Relaxed structures from a DFT study of B in place of Ga paired with Sc in place of Ga at the 180° domain wall on (21-30) in wurtzite GaN

They can include metastable forms and reference structures, such as a clean host or a free molecule. Learned potentials proposed many of the starting structures, and made any amorphous part.

The defect with the wall at one place (BGa106N108Sc), relaxed in r2SCAN+rVV10:
216
Lattice="10.3488 0 0 0 8.4054 0 -0.0001 2.9988 28.1843" pbc="T T T"
N 2.779 0.246 0.382
N 7.955 0.241 0.379
Ga 4.755 0.261 0.389
Ga 9.931 0.262 0.382
N 0.186 2.037 0.716
Ga 2.163 2.017 0.73
N 5.368 2.032 0.731
Ga 7.344 2.012 0.731
N 2.775 5.657 1.431
Ga 4.755 5.661 1.442
N 7.951 5.654 1.427
Ga 9.931 5.659 1.435
Ga 2.147 7.444 1.738
Ga 7.322 7.441 1.737
N 0.207 7.452 1.746
N 5.382 7.452 1.752
Ga 4.732 2.65 2.439
N 2.788 2.651 2.443
N 7.964 2.65 2.443
Ga 9.907 2.651 2.431
N 0.203 4.443 2.792
Ga 2.147 4.449 2.785
N 5.378 4.443 2.795
Ga 7.322 4.448 2.783
N 2.785 8.052 3.48
Ga 4.733 8.056 3.488
N 7.959 8.052 3.479
Ga 9.907 8.056 3.484
Ga 2.147 1.446 3.83
Ga 7.322 1.445 3.83
N 0.198 1.451 3.825
N 5.372 1.45 3.832
N 2.786 5.048 4.523
Ga 4.734 5.048 4.529
N 7.96 5.048 4.522
Ga 9.908 5.048 4.526
N 0.199 6.851 4.867
Ga 2.15 6.851 4.867
N 5.373 6.85 4.87
Ga 7.324 6.851 4.867
N 2.786 2.048 5.565
Ga 4.737 2.048 5.568
N 7.961 2.048 5.565
Ga 9.911 2.048 5.564
Ga 2.147 3.85 5.907
Ga 7.321 3.85 5.907
N 0.199 3.851 5.911
N 5.373 3.85 5.914
N 2.786 7.448 6.604
N 7.961 7.448 6.603
Ga 4.736 7.453 6.604
Ga 9.91 7.453 6.602
Ga 2.146 0.843 6.947
Ga 7.321 0.843 6.948
N 0.198 0.847 6.952
N 5.373 0.847 6.956
N 2.792 4.455 7.642
N 7.966 4.455 7.642
Ga 4.736 4.45 7.653
Ga 9.91 4.45 7.651
N 0.204 6.248 7.989
Ga 2.147 6.248 7.996
N 5.378 6.248 7.992
Ga 7.321 6.249 7.996
N 2.796 1.446 8.684
N 7.97 1.446 8.686
Ga 4.736 1.456 8.698
Ga 9.91 1.456 8.694
N 0.189 3.243 9.007
Ga 2.169 3.237 8.996
N 5.364 3.243 9.009
Ga 7.344 3.238 8.997
N 2.781 6.865 9.705
Ga 4.758 6.885 9.704
N 7.955 6.867 9.706
Ga 9.932 6.885 9.702
Ga 2.172 8.638 10.048
Ga 7.344 8.639 10.05
N 0.197 8.656 10.052
N 5.368 8.656 10.059
N 2.235 3.849 10.842
N 7.41 3.849 10.843
Ga 0.259 3.867 10.849
Ga 5.434 3.866 10.851
Ga 2.846 5.619 11.197
N 4.824 5.638 11.196
Ga 8.022 5.62 11.197
N 9.998 5.64 11.195
Ga 0.261 9.268 11.894
N 2.242 9.261 11.891
Ga 5.434 9.266 11.905
N 7.414 9.261 11.893
Ga 2.869 2.642 12.201
Ga 8.043 2.642 12.201
N 4.809 2.652 12.215
N 9.983 2.651 12.211
Ga 0.281 6.259 12.904
N 2.225 6.257 12.91
Ga 5.458 6.256 12.905
N 7.402 6.258 12.912
N 9.988 8.058 13.249
N 4.812 8.049 13.262
Ga 2.867 8.055 13.25
Ga 8.044 8.057 13.251
N 7.405 3.249 13.944
Ga 0.285 3.251 13.947
N 2.232 3.25 13.943
Ga 5.457 3.254 13.952
Ga 2.869 5.049 14.295
Ga 8.044 5.047 14.296
N 9.993 5.044 14.288
N 4.817 5.053 14.294
Ga 0.281 8.663 14.986
N 2.233 8.652 14.993
Ga 5.456 8.658 14.995
N 7.401 8.661 14.99
Ga 2.862 2.053 15.336
N 4.814 2.053 15.338
Ga 8.044 2.056 15.338
N 9.996 2.068 15.351
Ga 5.453 5.644 16.03
N 7.398 5.641 16.029
Ga 0.284 5.653 16.014
N 2.236 5.653 16.029
N 9.963 7.432 16.308
Ga 8.027 7.443 16.36
Ga 2.886 7.453 16.38
N 4.84 7.452 16.384
Ga 0.279 2.701 17.091
N 2.232 2.655 17.076
Ga 5.453 2.654 17.072
N 7.401 2.661 17.072
Ga 2.864 4.457 17.426
N 4.815 4.454 17.426
Ga 8.043 4.463 17.43
N 9.996 4.519 17.464
N 2.278 8.05 18.114
Ga 5.463 8.033 18.134
N 7.458 8.025 18.143
Sc 0.216 8.024 18.194
N 4.84 9.847 18.459
Ga 2.886 9.852 18.456
Ga 8.019 9.875 18.468
N 9.954 9.953 18.474
N 2.222 5.034 19.165
N 7.41 5.049 19.17
Ga 5.448 5.05 19.163
Ga 0.277 5.042 19.252
Ga 2.803 6.848 19.54
N 4.773 6.843 19.517
Ga 8.075 6.831 19.585
N 10.045 6.841 19.858
Ga 0.278 10.382 20.227
N 2.224 10.435 20.189
Ga 5.443 10.428 20.211
N 7.401 10.424 20.222
Ga 2.869 3.827 20.542
N 4.819 3.833 20.539
Ga 8.033 3.824 20.55
N 9.98 3.778 20.576
N 1.948 7.428 21.238
Ga 5.423 7.441 21.238
N 7.349 7.442 21.248
B 0.255 7.392 21.264
N 10.066 8.97 21.531
Ga 2.782 9.197 21.571
N 4.749 9.223 21.573
Ga 8.087 9.188 21.569
Ga 0.277 4.494 22.247
N 2.219 4.439 22.263
Ga 5.446 4.46 22.268
N 7.409 4.471 22.27
N 10.073 6.399 22.461
N 4.754 6.247 22.603
Ga 2.79 6.259 22.591
Ga 8.089 6.273 22.586
Ga 0.272 9.796 23.261
N 2.216 9.843 23.307
Ga 5.444 9.838 23.287
N 7.41 9.84 23.28
Ga 2.864 3.236 23.635
N 4.817 3.238 23.639
Ga 8.04 3.24 23.63
N 9.99 3.235 23.6
Ga 5.446 6.843 24.321
N 7.408 6.84 24.319
Ga 0.282 6.88 24.285
N 2.224 6.85 24.344
Ga 2.871 8.643 24.683
N 4.82 8.644 24.685
Ga 8.034 8.643 24.679
N 9.979 8.657 24.687
Ga 0.278 3.833 25.352
N 2.222 3.847 25.366
Ga 5.453 3.839 25.377
N 7.397 3.844 25.365
Ga 2.868 5.64 25.717
N 4.812 5.638 25.713
Ga 8.043 5.639 25.71
N 9.987 5.644 25.663
N 2.219 9.247 26.416
N 7.391 9.245 26.413
Ga 0.279 9.259 26.42
Ga 5.452 9.254 26.427
Ga 2.844 11.038 26.722
N 4.824 11.04 26.734
Ga 8.02 11.035 26.719
N 9.999 11.046 26.723
Ga 0.258 6.276 27.396
N 2.233 6.26 27.424
Ga 5.434 6.277 27.424
N 7.413 6.255 27.422
Ga 2.844 8.03 27.775
N 4.82 8.045 27.783
Ga 8.02 8.028 27.771
N 9.995 8.045 27.773

The defect with the wall at one place (BGa106N108Sc), relaxed in r2SCAN+rVV10:
216
Lattice="10.3488 0 0 0 8.4054 0 -0.0001 2.9988 28.1843" pbc="T T T"
N 2.779 0.248 0.394
N 7.954 0.247 0.393
Ga 4.755 0.264 0.402
Ga 9.93 0.266 0.4
N 0.191 2.038 0.746
Ga 2.168 2.019 0.748
N 5.365 2.037 0.747
Ga 7.343 2.018 0.748
N 2.776 5.66 1.444
N 7.947 5.659 1.442
Ga 9.928 5.667 1.445
Ga 4.755 5.664 1.456
Ga 2.147 7.446 1.752
Ga 7.32 7.446 1.752
N 0.207 7.455 1.762
N 5.38 7.456 1.766
N 2.787 2.656 2.463
Ga 4.731 2.654 2.456
N 7.965 2.655 2.461
Ga 9.908 2.657 2.455
N 5.378 4.448 2.812
N 0.201 4.456 2.8
Ga 2.145 4.455 2.801
Ga 7.322 4.453 2.801
N 2.784 8.053 3.495
Ga 4.732 8.057 3.503
N 7.958 8.054 3.494
Ga 9.905 8.055 3.498
N 0.197 1.442 3.839
Ga 2.146 1.445 3.846
Ga 7.321 1.448 3.846
N 5.373 1.452 3.845
N 2.788 5.059 4.541
Ga 4.733 5.057 4.546
N 7.956 5.051 4.544
Ga 9.908 5.061 4.537
N 0.193 6.872 4.902
Ga 2.146 6.86 4.889
N 5.376 6.857 4.888
Ga 7.327 6.857 4.886
N 2.791 2.039 5.579
Ga 4.736 2.043 5.581
N 7.954 2.051 5.58
Ga 9.906 2.052 5.565
N 0.227 3.83 5.859
Ga 2.162 3.841 5.91
N 5.35 3.85 5.934
Ga 7.304 3.851 5.931
N 2.789 7.464 6.622
Ga 4.736 7.458 6.622
N 7.958 7.458 6.626
Ga 9.911 7.505 6.642
N 0.193 0.917 7.014
Ga 2.146 0.862 6.981
N 5.375 0.852 6.976
Ga 7.325 0.855 6.977
N 2.732 4.423 7.694
Ga 4.726 4.431 7.684
N 7.912 4.448 7.665
Sc 9.973 4.422 7.745
N 5.349 6.246 8.01
Ga 2.17 6.273 8.018
Ga 7.304 6.25 8.007
N 0.235 6.352 8.025
N 2.779 1.447 8.721
Ga 4.742 1.448 8.714
N 7.967 1.432 8.716
Ga 9.913 1.44 8.803
Ga 2.114 3.229 9.135
N 5.416 3.241 9.067
Ga 7.386 3.246 9.09
N 0.144 3.239 9.409
N 7.966 6.834 9.74
N 2.789 6.822 9.772
Ga 4.746 6.826 9.762
Ga 9.912 6.78 9.777
N 0.21 8.582 10.127
Ga 2.157 8.627 10.1
N 5.37 8.636 10.09
Ga 7.321 8.63 10.093
N 2.84 3.841 10.799
Ga 4.766 3.839 10.789
N 8.24 3.826 10.789
B 9.934 3.79 10.815
N 0.123 5.369 11.082
Ga 2.102 5.586 11.119
N 5.44 5.621 11.124
Ga 7.407 5.595 11.122
N 7.97 9.242 11.813
N 2.78 9.275 11.821
Ga 4.743 9.263 11.819
Ga 9.912 9.297 11.798
N 0.116 2.797 12.012
Ga 2.1 2.671 12.136
Ga 7.399 2.658 12.141
N 5.435 2.646 12.154
N 2.779 6.238 12.831
Ga 4.745 6.236 12.838
Ga 9.917 6.195 12.812
N 7.973 6.241 12.858
N 0.199 8.038 13.151
Ga 2.149 8.043 13.181
N 5.372 8.042 13.19
Ga 7.324 8.04 13.186
Ga 9.907 3.278 13.836
N 2.781 3.239 13.869
Ga 4.743 3.242 13.872
N 7.965 3.248 13.895
Ga 2.155 5.041 14.229
N 5.369 5.043 14.236
Ga 7.318 5.042 14.234
N 0.21 5.055 14.238
N 2.791 8.647 14.916
Ga 4.736 8.643 14.928
Ga 9.911 8.636 14.903
N 7.967 8.65 14.917
N 0.201 2.042 15.214
Ga 2.146 2.038 15.261
N 5.376 2.037 15.264
Ga 7.321 2.039 15.268
N 2.798 5.643 15.964
N 7.97 5.645 15.967
Ga 4.737 5.652 15.978
Ga 9.91 5.657 15.971
N 0.19 7.444 16.274
Ga 2.169 7.433 16.27
N 5.365 7.438 16.285
Ga 7.345 7.436 16.273
Ga 9.931 2.674 16.947
N 2.776 2.654 16.973
Ga 4.755 2.675 16.975
N 7.956 2.658 16.974
N 0.194 4.443 17.324
Ga 2.169 4.426 17.322
N 5.369 4.443 17.334
Ga 7.345 4.428 17.326
N 2.234 8.043 18.114
N 7.41 8.049 18.117
Ga 0.258 8.064 18.117
Ga 5.434 8.063 18.125
Ga 2.845 9.814 18.466
N 4.821 9.835 18.467
Ga 8.026 9.819 18.465
N 10.003 9.839 18.451
Ga 0.258 5.056 19.171
N 2.238 5.051 19.163
Ga 5.434 5.058 19.178
N 7.414 5.054 19.166
Ga 2.867 6.838 19.473
N 4.807 6.849 19.487
Ga 8.042 6.841 19.474
N 9.982 6.849 19.481
Ga 0.282 10.453 20.167
N 2.224 10.453 20.179
Ga 5.457 10.452 20.174
N 7.4 10.454 20.178
Ga 2.867 3.845 20.519
N 4.811 3.84 20.531
Ga 8.042 3.846 20.52
N 9.985 3.84 20.527
N 2.229 7.449 21.215
N 7.404 7.449 21.216
Ga 0.282 7.453 21.219
Ga 5.456 7.453 21.223
Ga 2.867 9.248 21.566
Ga 8.041 9.248 21.566
N 4.816 9.253 21.567
N 9.991 9.253 21.561
Ga 0.281 4.445 22.262
N 2.229 4.444 22.258
Ga 5.455 4.445 22.265
N 7.403 4.445 22.259
Ga 2.865 6.248 22.602
N 4.816 6.248 22.605
Ga 8.039 6.248 22.603
N 9.99 6.248 22.602
Ga 0.277 9.851 23.299
N 2.228 9.85 23.301
Ga 5.452 9.85 23.304
N 7.403 9.851 23.301
Ga 2.868 3.247 23.643
N 4.816 3.248 23.649
Ga 8.042 3.247 23.643
N 9.99 3.248 23.647
N 2.228 6.845 24.339
N 7.403 6.846 24.339
Ga 0.279 6.85 24.337
Ga 5.454 6.85 24.34
Ga 2.868 8.645 24.684
N 4.816 8.649 24.692
Ga 8.043 8.645 24.683
N 9.991 8.65 24.688
Ga 0.279 3.847 25.386
Ga 5.453 3.847 25.388
N 2.223 3.852 25.378
N 7.397 3.852 25.378
Ga 2.868 5.646 25.732
N 4.811 5.645 25.727
Ga 8.043 5.646 25.732
N 9.985 5.645 25.725
N 2.219 9.249 26.421
N 7.393 9.249 26.42
Ga 0.279 9.259 26.43
Ga 5.453 9.258 26.434
Ga 2.845 11.04 26.732
N 4.826 11.045 26.744
Ga 8.02 11.04 26.732
N 10 11.045 26.742
Ga 0.258 6.283 27.438
N 2.234 6.264 27.441
Ga 5.432 6.282 27.44
N 7.408 6.262 27.441
Ga 2.845 8.036 27.786
Ga 8.017 8.035 27.784
N 4.821 8.053 27.794
N 9.992 8.053 27.787

The defect with the wall at one place (BGa106N108Sc), relaxed in r2SCAN+rVV10:
216
Lattice="10.3488 0 0 0 8.4054 0 -0.0001 2.9988 28.1843" pbc="T T T"
N 2.779 0.245 0.383
N 7.954 0.244 0.381
Ga 4.755 0.262 0.391
Ga 9.93 0.262 0.386
N 0.191 2.034 0.735
Ga 2.167 2.015 0.739
N 5.366 2.033 0.738
Ga 7.343 2.014 0.738
N 2.774 5.659 1.435
Ga 4.754 5.664 1.447
N 7.949 5.658 1.434
Ga 9.929 5.663 1.444
Ga 2.146 7.446 1.744
Ga 7.321 7.446 1.742
N 0.206 7.455 1.752
N 5.381 7.455 1.756
Ga 4.732 2.652 2.446
Ga 9.907 2.651 2.445
N 2.789 2.652 2.452
N 7.964 2.652 2.451
N 0.203 4.445 2.799
N 5.377 4.445 2.8
Ga 2.147 4.45 2.79
Ga 7.321 4.45 2.79
N 2.784 8.054 3.486
Ga 4.732 8.059 3.493
N 7.959 8.055 3.484
Ga 9.907 8.059 3.49
Ga 2.147 1.448 3.839
Ga 7.321 1.448 3.838
N 0.198 1.453 3.838
N 5.372 1.453 3.84
N 2.785 5.049 4.529
N 7.959 5.05 4.529
Ga 9.907 5.05 4.534
Ga 4.733 5.05 4.535
N 0.198 6.852 4.87
Ga 2.149 6.852 4.873
N 5.372 6.853 4.875
Ga 7.323 6.853 4.871
N 2.785 2.05 5.575
Ga 4.736 2.05 5.576
N 7.96 2.051 5.573
Ga 9.911 2.051 5.576
N 0.197 3.854 5.921
Ga 2.145 3.853 5.915
N 5.373 3.853 5.92
Ga 7.322 3.853 5.915
N 2.785 7.448 6.611
Ga 4.733 7.455 6.609
N 7.959 7.45 6.607
Ga 9.909 7.455 6.602
N 0.197 0.846 6.961
Ga 2.144 0.842 6.956
N 5.371 0.848 6.963
Ga 7.319 0.844 6.954
N 2.79 4.457 7.65
Ga 4.734 4.453 7.659
N 7.966 4.459 7.652
Ga 9.911 4.454 7.663
N 0.203 6.256 7.991
Ga 2.147 6.252 8.008
N 5.375 6.251 7.997
Ga 7.316 6.254 8.001
N 2.792 1.44 8.695
N 7.969 1.449 8.69
Ga 4.731 1.455 8.704
Ga 9.909 1.452 8.703
N 0.197 3.233 9.006
Ga 2.176 3.234 9.001
N 5.359 3.243 9.013
Ga 7.34 3.237 9.001
N 2.785 6.866 9.72
Ga 4.764 6.89 9.714
N 7.936 6.88 9.712
Ga 9.915 6.896 9.697
Ga 2.163 8.637 10.067
N 0.184 8.668 10.085
N 5.363 8.664 10.07
Ga 7.337 8.652 10.059
N 2.244 3.847 10.847
N 7.402 3.838 10.85
Ga 0.265 3.861 10.841
Ga 5.431 3.858 10.857
N 9.974 5.612 11.132
Ga 2.869 5.615 11.208
N 4.852 5.64 11.203
Ga 8.005 5.611 11.185
Ga 0.261 9.319 11.932
N 2.242 9.265 11.907
Ga 5.432 9.273 11.915
N 7.41 9.275 11.901
Ga 2.864 2.648 12.219
N 4.805 2.656 12.23
Ga 8.046 2.656 12.222
N 9.989 2.718 12.269
Ga 5.466 6.236 12.93
N 7.451 6.229 12.947
N 2.277 6.251 12.918
Sc 0.22 6.226 12.99
Ga 2.886 8.05 13.255
N 4.834 8.042 13.266
Ga 8.02 8.074 13.265
N 9.948 8.149 13.282
N 2.223 3.234 13.965
Ga 5.451 3.255 13.969
N 7.411 3.25 13.969
Ga 0.28 3.247 14.059
Ga 2.804 5.044 14.343
N 4.773 5.045 14.317
Ga 8.076 5.03 14.386
N 10.045 5.043 14.658
Ga 0.279 8.581 15.033
N 2.224 8.633 14.991
Ga 5.445 8.628 15.017
N 7.401 8.623 15.023
Ga 2.867 2.026 15.342
N 4.819 2.033 15.34
Ga 8.031 2.023 15.349
N 9.98 1.978 15.377
N 1.949 5.628 16.04
Ga 5.424 5.641 16.039
N 7.349 5.642 16.049
B 0.255 5.592 16.065
N 10.065 7.17 16.333
Ga 2.782 7.396 16.373
N 4.749 7.422 16.375
Ga 8.087 7.388 16.37
Ga 0.277 2.693 17.05
N 2.22 2.638 17.065
Ga 5.446 2.66 17.07
N 7.409 2.67 17.072
N 10.073 4.599 17.262
N 4.754 4.447 17.404
Ga 2.789 4.458 17.392
Ga 8.089 4.473 17.387
Ga 0.273 7.996 18.061
N 2.216 8.042 18.107
Ga 5.446 8.038 18.087
N 7.41 8.04 18.08
Ga 2.862 9.841 18.441
N 4.816 9.842 18.441
Ga 8.038 9.845 18.436
N 9.99 9.838 18.403
Ga 5.445 5.041 19.124
N 7.407 5.043 19.119
Ga 0.281 5.077 19.088
N 2.223 5.052 19.145
Ga 2.868 6.847 19.489
N 4.819 6.845 19.485
Ga 8.032 6.848 19.484
N 9.978 6.857 19.487
Ga 0.278 10.437 20.151
N 2.227 10.445 20.173
Ga 5.452 10.444 20.175
N 7.403 10.443 20.172
Ga 2.865 3.842 20.515
N 4.816 3.842 20.516
Ga 8.04 3.842 20.507
N 9.991 3.847 20.467
N 2.228 7.448 21.219
Ga 5.451 7.446 21.218
N 7.399 7.447 21.217
Ga 0.278 7.451 21.212
Ga 2.864 9.249 21.563
N 4.814 9.248 21.564
Ga 8.04 9.248 21.561
N 9.989 9.253 21.555
Ga 0.276 4.442 22.223
N 2.225 4.442 22.247
Ga 5.453 4.442 22.25
N 7.404 4.443 22.243
Ga 2.864 6.243 22.601
N 4.814 6.242 22.602
Ga 8.04 6.244 22.598
N 9.99 6.242 22.593
N 2.227 9.849 23.297
Ga 5.451 9.848 23.299
N 7.402 9.848 23.296
Ga 0.277 9.85 23.292
Ga 2.866 3.246 23.634
N 4.815 3.247 23.639
Ga 8.042 3.245 23.631
N 9.99 3.251 23.624
Ga 0.278 6.845 24.328
N 2.227 6.843 24.334
Ga 5.453 6.847 24.334
N 7.402 6.843 24.332
Ga 2.867 8.642 24.677
N 4.815 8.646 24.685
Ga 8.043 8.642 24.676
N 9.99 8.646 24.678
Ga 0.278 3.846 25.368
Ga 5.453 3.845 25.378
N 2.222 3.85 25.368
N 7.397 3.85 25.365
Ga 2.868 5.643 25.726
N 4.81 5.642 25.721
Ga 8.042 5.643 25.724
N 9.985 5.643 25.716
N 2.219 9.246 26.414
N 7.393 9.246 26.412
Ga 0.279 9.255 26.422
Ga 5.453 9.255 26.426
Ga 2.845 11.038 26.722
N 4.825 11.043 26.734
Ga 8.02 11.037 26.719
N 10 11.044 26.727
Ga 0.258 6.28 27.429
N 2.234 6.262 27.434
Ga 5.432 6.28 27.432
N 7.409 6.261 27.433
Ga 2.845 8.034 27.778
Ga 8.019 8.034 27.777
N 4.82 8.051 27.786
N 9.995 8.051 27.783

The defect with the wall at one place (BGa106N108Sc), relaxed in r2SCAN+rVV10:
216
Lattice="10.3488 0 0 0 8.4054 0 -0.0001 2.9988 28.1843" pbc="T T T"
N 2.78 0.246 0.384
N 7.954 0.244 0.381
Ga 4.755 0.262 0.392
Ga 9.93 0.262 0.385
N 0.191 2.034 0.734
Ga 2.167 2.016 0.738
N 5.366 2.034 0.738
Ga 7.343 2.014 0.737
N 2.774 5.659 1.436
Ga 4.754 5.664 1.448
N 7.949 5.658 1.434
Ga 9.929 5.664 1.443
Ga 2.146 7.446 1.744
Ga 7.321 7.445 1.742
N 0.206 7.456 1.75
N 5.381 7.455 1.758
Ga 4.732 2.652 2.446
N 7.963 2.653 2.449
Ga 9.906 2.652 2.441
N 2.789 2.654 2.451
N 0.203 4.446 2.797
N 5.377 4.446 2.803
Ga 2.147 4.451 2.792
Ga 7.321 4.451 2.79
N 2.784 8.055 3.486
Ga 4.732 8.059 3.495
N 7.958 8.055 3.484
Ga 9.906 8.06 3.486
Ga 2.146 1.449 3.837
Ga 7.321 1.448 3.836
N 0.197 1.453 3.834
N 5.372 1.453 3.839
N 2.784 5.051 4.532
Ga 4.732 5.052 4.537
N 7.958 5.05 4.529
Ga 9.907 5.052 4.53
N 0.198 6.854 4.865
Ga 2.149 6.854 4.874
N 5.371 6.854 4.88
Ga 7.322 6.853 4.872
N 2.784 2.052 5.571
Ga 4.734 2.051 5.574
N 7.959 2.051 5.569
Ga 9.909 2.052 5.568
N 0.197 3.853 5.916
Ga 2.147 3.853 5.92
N 5.372 3.853 5.924
Ga 7.322 3.853 5.918
N 2.786 7.454 6.614
Ga 4.736 7.454 6.62
N 7.957 7.452 6.61
Ga 9.908 7.455 6.598
N 0.197 0.849 6.952
Ga 7.318 0.849 6.952
Ga 2.146 0.85 6.955
N 5.37 0.853 6.963
Ga 9.91 4.458 7.649
N 2.783 4.452 7.657
Ga 4.732 4.455 7.657
N 7.96 4.45 7.655
N 0.199 6.263 7.981
Ga 2.146 6.253 7.999
N 5.369 6.254 8.013
Ga 7.317 6.25 7.997
Ga 4.732 1.45 8.703
Ga 9.907 1.445 8.689
N 2.789 1.454 8.692
N 7.962 1.452 8.686
N 0.205 3.234 9.021
Ga 2.148 3.249 9.049
N 5.372 3.25 9.045
Ga 7.314 3.245 9.04
N 2.793 6.855 9.743
N 7.968 6.856 9.733
Ga 9.909 6.877 9.717
Ga 4.736 6.861 9.761
Ga 7.341 8.646 10.046
Ga 2.163 8.648 10.052
N 0.182 8.668 10.072
N 5.361 8.65 10.062
N 7.952 3.853 10.747
Ga 9.925 3.874 10.721
N 2.782 3.871 10.76
Ga 4.76 3.89 10.762
N 0.182 5.635 11.021
Ga 2.149 5.639 11.1
Ga 7.366 5.632 11.1
N 5.395 5.658 11.123
Ga 0.264 9.332 11.918
N 2.24 9.262 11.896
Ga 5.432 9.275 11.902
N 7.407 9.265 11.893
Ga 2.846 2.628 12.256
N 4.824 2.641 12.252
Ga 8.026 2.631 12.258
N 10.006 2.714 12.289
N 2.25 6.253 12.937
Sc 0.149 6.222 12.999
Ga 5.45 6.242 12.972
N 7.51 6.223 12.963
Ga 2.875 8.037 13.244
N 4.828 8.041 13.261
Ga 8.03 8.072 13.261
N 9.957 8.163 13.275
N 2.22 3.235 13.975
Ga 5.45 3.254 13.965
N 7.405 3.251 13.977
Ga 0.281 3.242 14.06
N 4.764 5.042 14.319
Ga 2.79 5.05 14.334
Ga 8.085 5.022 14.394
N 10.049 5.029 14.672
Ga 0.286 8.581 15.03
N 2.229 8.633 14.988
Ga 5.443 8.63 15.015
N 7.401 8.621 15.018
Ga 2.871 2.022 15.349
N 4.822 2.034 15.343
Ga 8.034 2.018 15.356
N 9.981 1.974 15.383
N 1.95 5.625 16.044
Ga 5.424 5.639 16.044
B 0.26 5.586 16.07
N 7.349 5.638 16.051
N 10.067 7.168 16.33
Ga 2.782 7.394 16.371
N 4.75 7.421 16.373
Ga 8.088 7.386 16.368
N 2.221 2.636 17.067
Ga 0.278 2.691 17.053
Ga 5.448 2.658 17.072
N 7.411 2.669 17.075
N 10.075 4.596 17.269
N 4.755 4.445 17.405
Ga 2.79 4.457 17.394
Ga 8.091 4.471 17.391
Ga 0.274 7.994 18.059
N 2.217 8.041 18.106
Ga 5.447 8.037 18.086
N 7.411 8.038 18.079
Ga 2.863 9.839 18.443
N 4.817 9.84 18.443
Ga 8.04 9.842 18.438
N 9.991 9.836 18.406
Ga 5.446 5.04 19.126
N 7.408 5.042 19.122
Ga 0.283 5.076 19.092
N 2.225 5.051 19.148
Ga 2.869 6.846 19.488
N 4.82 6.844 19.484
Ga 8.033 6.847 19.484
N 9.979 6.856 19.487
Ga 0.279 10.436 20.153
N 2.228 10.444 20.174
Ga 5.454 10.442 20.176
N 7.404 10.442 20.173
Ga 2.866 3.841 20.516
N 4.817 3.84 20.517
Ga 8.041 3.841 20.508
N 9.992 3.845 20.47
N 2.229 7.447 21.219
Ga 5.452 7.445 21.218
N 7.4 7.447 21.216
Ga 0.279 7.45 21.212
Ga 2.865 9.248 21.564
N 4.815 9.246 21.566
Ga 8.041 9.247 21.562
N 9.99 9.252 21.556
Ga 0.277 4.441 22.225
N 2.226 4.442 22.249
N 7.405 4.442 22.244
Ga 5.454 4.442 22.25
Ga 2.865 6.242 22.601
N 4.815 6.242 22.602
Ga 8.041 6.243 22.598
N 9.99 6.242 22.593
Ga 0.277 9.85 23.292
N 2.228 9.848 23.298
Ga 5.451 9.848 23.3
N 7.402 9.848 23.296
Ga 2.867 3.245 23.635
N 4.815 3.246 23.64
Ga 8.043 3.245 23.631
N 9.991 3.25 23.625
Ga 0.279 6.845 24.327
N 2.228 6.842 24.334
Ga 5.453 6.846 24.334
N 7.403 6.842 24.332
Ga 2.868 8.642 24.678
N 4.816 8.645 24.686
Ga 8.043 8.642 24.676
N 9.991 8.646 24.679
Ga 0.278 3.846 25.369
Ga 5.453 3.845 25.378
N 7.397 3.85 25.366
N 2.222 3.85 25.369
Ga 2.868 5.643 25.726
N 4.811 5.642 25.721
Ga 8.043 5.643 25.724
N 9.985 5.642 25.716
N 2.219 9.246 26.414
N 7.394 9.245 26.413
Ga 0.279 9.255 26.422
Ga 5.453 9.255 26.427
Ga 2.845 11.038 26.723
N 4.826 11.043 26.735
Ga 8.02 11.037 26.719
N 9.999 11.043 26.726
Ga 0.258 6.28 27.428
N 2.235 6.263 27.433
Ga 5.432 6.28 27.432
N 7.409 6.261 27.432
Ga 2.845 8.034 27.779
Ga 8.019 8.033 27.777
N 4.821 8.051 27.788
N 9.995 8.051 27.782
